Calculated properties

antiperovskite Ni₃InN, (111) face, ISPIN = 1 / DFT-r2SCAN / surface energy σ: 1.47 J m⁻²